[vdW-DF-cx] AlCu3Ni in #107, at a pressure of 5 GPa: average DOS within approximately ±0.2 eV of the Fermi level = 0.425 states/eV per atom
[r2SCAN] Fe5Te4 in #87: average DOS within approximately ±0.2 eV of the Fermi level = 0.568 states/eV per atom, spin polarization near EF = -21.86 %, highest spin magnetic moment among all atomic sites = 2.787 μB